First-principles data

LDA gives trigonal NiCu$_{3}$Ag$_{2}$ in P$\bar{3}$m1 an average volume per atom of 12.7 Å3/atom.

DSH gives zinc blende magnesium telluride ((001) biaxial strain, ε = +0.8%) a calculated electronic band gap of 3.68 eV. Experiment gives unstrained MgTe (zincblende, F-43m) a band gap of 3.4 eV (direct, low temperature).

AM05 predicts that orthorhombic Hf$_{4}$CN$_{3}$ in Pmmm has an average volume per atom of 11.6 Å3/atom.

GGA-PBEsol predicts that monoclinic HgZn$_{3}$S$_{2}$Se$_{2}$ in Pm has a polycrystalline transverse sound velocity of 2.099 km s⁻¹ and a Debye temperature from elastic constants of 249.4 K.

HSE06 predicts that orthorhombic BeHgCdTe$_{3}$ in Imm2 has an E$_{form}$ of -0.40 eV atom⁻¹.

GGA-PBEsol predicts that tetragonal Sc$_{2}$RuMg$_{2}$ in I4/mmm has a mean density of states in a window of roughly ±0.2 eV centred on E$_{F}$ of 0.485 states/eV per atom, a Hill shear modulus of 36.47 GPa, a Hill-averaged Young's modulus of 91.91 GPa, a second-order elastic constant C$_{11}$ of 163.2 GPa, a second-order elastic constant C$_{12}$ of 25.30 GPa and a second-order elastic constant C$_{13}$ of 45.61 GPa.

MACE-MPA-0 (machine-learned potential) gives tetragonal ScPt$_{2}$Zn in I4/mmm ([100] axis strained uniaxially by -0.75%) a lowest zone-centre optic mode frequency (negative when imaginary) of 89.37 cm-1.

GGA-PBEsol gives cubic Sn$_{3}$C$_{5}$ in P$\bar{4}$3m a mean density of states in a window of roughly ±0.4 eV centred on E$_{F}$ of 0.240 states/eV per atom, a Hill shear modulus of 87.87 GPa, a Hill-averaged Young's modulus of 224.5 GPa, a maximum phonon frequency at Γ (simulation cell) of 680.2 cm-1, an enthalpy of mixing ΔH$_{mix}$ with respect to pure Fd$\bar{3}$m carbon and Fd$\bar{3}$m tin of 1141 meV atom⁻¹ and a VRH Poisson's ratio of 0.277.